HSE06 on r2SCAN geometries gives vacancy-mediated copper diffusion in tetragonal TiAlN2 (I4_1/amd) (ordered-alloy cell, substitutional defect at N as a complex with a N monovacancy) (remark: not checked against measurements; a hybrid on so coarse a k-mesh is unreliable in a metal; activation energies built on it missed their lab check) an E_m (3D) of 3.70 eV.

DD-r2SCAN gives P on Si's site next to P on Si's site in β-Si3N4 (P63/m) (in its lowest form at each charge) (remark: the pair may not be bound; not checked against measurements) an algebraically smallest eigenvalue of P_ij, the elastic dipole tensor, in the +2 charge state with E_F at the valence-band edge (positive if the crystal expands) of -12.7 eV, a middle principal elastic dipole moment at charge +2, Fermi level at VBM (sign convention: positive expands the crystal) of -9.2 eV and a maximum principal elastic dipole, charge +2, E_F − E_VBM = 0 (positive for expansion) of -7.5 eV.

PBEsol predicts that the band of the rock of PH2 bonded to Si (one mode per cell) at the reacting site after the step PH3(g) → PH2* + H* (at the two atoms of one dimer (bare Si and bare Ge)) on adsorbate-free Si(001)-(2x1) (A_cell = 2.4 nm²) (remark: the product may have lower forms) has a harmonic normal-mode frequency of 662 cm⁻¹.

DD-PBE0 on HSE06 geometries gives the complex formed by an oxygen dopant on a carbon site and a hydrogen interstitial in 4H-carborundum (P6_3mc) (4H polytype, charge 0, spin 1/2, on the quasi-cubic site of C, about C1 symmetry, nucleus: Si with 4 C at 1.88 to 1.89 Å, 2.96 Å from the atom with the most spin) (remark: this charge is never the stable one; rough, as it's sensitive to the k-mesh; the isotropic part lacks core polarization) a ²⁹Si a_iso of -17.8 MHz and an anisotropic ²⁹Si hyperfine constant b (A∥ = a + 2b) of -2.02 MHz.

HSE06 on r2SCAN geometries predicts that an O atom (bonded to 1 In, 1 Ga and 1 Zn; to 2 In and 1 Ga without the defect; 3.49 Å from the defect) at interstitial H (charge +1; as a hydroxyl; nearest metals Zn at 2.5 Å, In at 2.6 Å, Ga at 2.9 Å, Zn at 2.9 Å and Zn at 3.1 Å) in amorphous InGaZnO4 generated with a cooling rate of 3 K/ps (remark: such values missed their lab check; a learned potential made the glass; includes a lasting rearrangement of the glass) has a ¹⁷O quadrupolar coupling constant C_Q of -4.73 MHz.

CCSD(T)//ωB97M-V gives the gas-phase reaction InI3 + H2O → InI2(OH) + HI (remark: not checked against measurements; the saddle lies below the separated products; the barrier from the reactants' complex may be much higher) a one-step activation enthalpy at 298 K relative to the separated reactants of 81.9 kJ/mol.

rev-vdW-DF2//r2SCAN+rVV10 gives the reaction O-[C3H9Si]* + HfCp2Me2 → O-Hf(C5H5)2Me* + [C3H9Si]Me (HfCp2Me2 = bis(cyclopentadienyl)dimethylhafnium) at a full inhibitor layer of (dimethylamino)trimethylsilane (bound by SiMe3(NMe2) + H* → SiC3H9* + C2H7N; 2.8 per nm²), less one molecule per cell, on amorphous SiO2 with 4.1 OH/nm² (slab cell with a surface area of 1.45 nm²) (remark: not checked against measurements; an unconfirmed saddle; one patch of a glass that a learned potential made; the slab has a lower form) an apparent activation energy relative to the separated reactants of 1.29 eV and a barrier height measured from the adsorbed state of 2.00 eV.

HSE06-D3(BJ)//r2SCAN+rVV10 with a ωB97M-V cluster correction predicts that the reaction BH3(g) → BH2* + H* (dissociative adsorption) at the two atoms of one dimer (bare Ge and bare Ge) on otherwise H-passivated Ge(001)-2×1 surface (lateral cell area of 2.56 nm²) (remark: r2SCAN+rVV10 missed its lab check on barriers; other bonds change too) has a reverse barrier of 0.26 eV.

PBEsol gives scandium-doped TiO2 anatase with interstitial hydrogen (2 Sc in place of Ti and 2 H_int in 8 formula units) (minimum-energy configuration among those examined, no residual stress, sp. gr. P-1, anatase parent-cell axes (a ≤ b)) (remark: the same calculation in PBEsol on the r2SCAN+rVV10 structure missed its lab check) a clamped-ion permittivity ε_∞,a of 6.11, an ε^∞_bb of 5.55 and a high-frequency relative permittivity parallel to the c axis of 5.17.

PBEsol + Boltzmann transport with a constant mean free path gives rhombohedral Zr3O (R-3c) (at the r2SCAN equilibrium geometry) (remark: the same calculation in r2SCAN missed its lab check; so anisotropic that a polycrystal's value can lie far from the mean) an effective carrier density derived from the magnitude of the averaged Hall coefficient at 295 K of 0.851 ×10²² cm⁻³ and a Hall mobility at 295 K normalized to a 1 nm mean free path of 2.26 cm2/V·s.

r2SCAN+rVV10 predicts that a freestanding HfO2 membrane with (110) faces and 4 cation layers, derived from the polar oIII polymorph (Pca2_1) (polar axis along c, clean surfaces) (remark: not checked against measurements) has a distance between cation planes 1 and 2, counting inward from the surface (average of top and bottom faces) of 1.215 angstrom and a distance between cation planes 2 and 3, counting inward from the surface (average of top and bottom faces) of 2.361 angstrom.

ωB97M-V//ωB97X-D3(BJ) gives the gas-phase dissociation SiF3(O2CH) → SiF2(O2CH) + F (remark: not checked against measurements) a bond dissociation energy at 0 K of 6.79 eV.

CCSD(T)//ωB97X-D3(BJ) gives the gas-phase dissociative ionization e⁻ + furan → C4H3O⁺ (SMILES [c]1ccoc1) + H + 2 e⁻ a thermochemical threshold at 0 K of 14.12 eV.

LAK + Landauer transport gives the Si-terminated fluorite CoSi2(111) homojunction at an interfacial N coverage of 11.4 atoms nm⁻² (listed from the bottom up, close-packed rows parallel, the two leads twinned) (remark: the same calculation in r2SCAN missed its lab check on sharp joins of pure metals; an idealized interface; a lower structure may exist) an area-specific resistance of 11.7 fΩ m², a ⟨R⟩, average electron reflection probability of 90.6 % and a conductance per area from the Landauer formula of 0.07721 ×10¹⁵ S/m².

rev-vdW-DF2 predicts that HF adsorbed on Si-terminated C49-TiSi2(021) (axes a < c < b) has a zero-point energy change on adsorption (ΔZPE) of 0.03 eV, a sum of net atomic Bader charges over the adsorbate of -0.11 e, a work-function difference between the surface with and without the adsorbate, one adsorbate per 1.36 nm² of 0.30 eV and a highest-frequency harmonic mode of the adsorbate of 3348 cm⁻¹.

ωB97M-V//ωB97X-D3(BJ) gives gaseous Mo(SiH3)F5 (name: pentafluoro(silyl)molybdenum) a Mo(4d) character of the hole left by vertical ionisation of 38 %, a F(2p) character of the hole left by vertical ionisation of 24 %, a Si(3p) character of the hole left by vertical ionisation of 23 %, a H(1s) character of the hole left by vertical ionisation of 6 %, a hole-orbital weight outside the occupied free-atom shells (vertical ionization) of 6 % and a root-mean-square orbital radius r_rms of the electron removed by vertical ionization of 1.7 angstrom.

HSE06 (partly with r2SCAN force constants) + T-matrix and Boltzmann transport predicts that an arsenic dopant on a gallium site in alpha-gallium sesquioxide (R-3c) (uncharged defects at 1E20/cm3, mean over crystal directions) (remark: the same calculation in r2SCAN missed its lab check; may not be converged in the phonon mesh) has a k_L (T = 200 K) of 18.9 W m⁻¹ K⁻¹, a k_L (T = 400 K) of 9.32 W m⁻¹ K⁻¹ and a k_L (T = 600 K) of 6.38 W m⁻¹ K⁻¹.

LAK + Landauer transport predicts that the asymmetric 68° grain boundary (1 -3 10)/(1 -1 -6) in Os2Al3-type Ru2Al3 (remark: the same calculation in r2SCAN missed its lab check on pure metals' clean boundaries; a lower structure may exist; a form of nearly equal energy has another resistance) has an area-specific resistance of 2.93 fΩ m², a mean electron reflectivity seen from the (1 -3 10) grain of 57.0 %, a mean electron reflectivity seen from the (1 -1 -6) grain of 55.5 % and a conductance per area from the Landauer formula of 0.1918 ×10¹⁵ S/m².

HSE06 predicts that fluorine substituting for oxygen in amorphous indium gallium oxide with In:Ga = 1:1 (on a fourfold-coordinated O site with Ga (1.82, 2.01 Å) and In (2.16, 2.20 Å) neighbors in the defect-free host) (remark: a learned potential made the glass; not checked against measurements; one site in one model) has a reaction energy E_r for occupying the vacant O site from ½F2 (charge state going from 0 to +1, electron chemical potential at the CBM, negative if downhill) of -4.13 eV and a reaction energy E_r for occupying the vacant O site from ½F2 (charge state going from +2 to +1, electron chemical potential at the CBM, negative if downhill) of -3.55 eV.

BEEF-vdW on rev-vdW-DF2 geometries gives an ordered monolayer of the amine C6H7N (R-NH2 → RNH2*, R = phenyl) on bare Co(0001) surface (areal density 3.81 nm⁻², 2-molecule supercell) (remark: not checked against measurements) an average reaction energy per adsorbate (uncoated surface and gas as reference, negative = favourable) of -0.59 eV and a Φ_bare of 5.14 eV.

rev-vdW-DF2 predicts that CH3C(C)O adsorbed on Cu(111) has a sum of net atomic Bader charges over the adsorbate of -0.78 e, a work-function difference between the surface with and without the adsorbate, one adsorbate per 0.9 nm² of -0.32 eV and a highest-frequency harmonic mode of the adsorbate of 3051 cm⁻¹.

LC-ωPBE-D3(BJ)/SMD//B3LYP-D4 with no outer waters predicts that the aqueous conversion of [Hg(OH)2(H2O)] (T-shaped, singlet) to [Hg(OH)2] (linear, singlet) (reaction balanced with liquid water) (remark: not checked against measurements) has a standard Gibbs energy difference (products − reactants) at 25 °C of -11.3 kJ/mol.

binary-encounter-Bethe (BEB) theory on Hartree-Fock orbitals with an ωB97M-V threshold predicts that gaseous RuCl(CO)3 (name: tricarbonylchlororuthenium) (remark: not checked against measurements; Hartree-Fock's electronic state may differ from DFT's) has a rate coefficient for ionization by electron impact (Maxwell–Boltzmann distribution, k_BT_e = 2 eV) of 3.6e-16 m³/s, a rate coefficient for ionization by electron impact (Maxwell–Boltzmann distribution, k_BT_e = 3 eV) of 2.8e-15 m³/s, a rate coefficient for ionization by electron impact (Maxwell–Boltzmann distribution, k_BT_e = 5 eV) of 1.8e-14 m³/s and a rate coefficient for ionization by electron impact (Maxwell–Boltzmann distribution, k_BT_e = 10 eV) of 9.6e-14 m³/s.

HSE06 on r2SCAN+rVV10 geometries predicts that layered hexagonal (held flat) AlN with B on 25% of the cation sites, with the dopants filling whole columns along c (stress-free, Al36B12N48 cell) (remark: not checked against measurements) has a valence band offset relative to the wurtzite phase (anion-aligned) of 2.28 eV and a conduction band minimum relative to that of the wurtzite phase, anion-aligned of -0.71 eV.